SiH₂I₂ adsorbed on the clean Pd(111) surface, coverage 0.95 per nm², reacted: split into SiH (on Pd), H (on Pd) and 2 × I (on Pd), 1 Si-H and 2 I-Si bonds opened by r²SCAN+rVV10 => Σq_Bader over the original adsorbate atoms 1.04 e, ΔΦ_ads -0.47 eV